gas-phase reaction W(NMe2)5 → W(NMe2)4 + NMe2 / PBE0-D3(BJ) / r(W-N), leaving ligand, reactant geometry: 2.019 Å / overall Wiberg-Mayer bond order between the leaving ligand and the rest of the complex: 0.85 / relaxed force constant of the cleaved bond, before cleavage: 234 N/m / Bader charge of the leaving ligand in the reactant: -0.50 e / ΔE<sub>elec</sub> for dissociation into unrelaxed fragments: 353 kJ mol⁻¹
the gas-phase reaction WOF4(NH3) → WOF4 + NH3 / PBE0-D3(BJ) / r(W-N), leaving ligand, reactant geometry: 2.405 Å / overall Wiberg-Mayer bond order between the leaving ligand and the rest of the complex: 0.25 / relaxed force constant of the cleaved bond, before cleavage: 87 N/m / Bader charge of the leaving ligand in the reactant: 0.11 e / ΔE<sub>elec</sub> for dissociation into unrelaxed fragments: 124 kJ mol⁻¹
gas-phase reaction W(NMe2)6 → W(NMe2)5 + NMe2 / PBE0-D3(BJ) / r(W-N), leaving ligand, reactant geometry: 2.021 Å / overall Wiberg-Mayer bond order between the leaving ligand and the rest of the complex: 0.86 / relaxed force constant of the cleaved bond, before cleavage: 288 N/m / Bader charge of the leaving ligand in the reactant: -0.46 e / ΔE<sub>elec</sub> for dissociation into unrelaxed fragments: 325 kJ mol⁻¹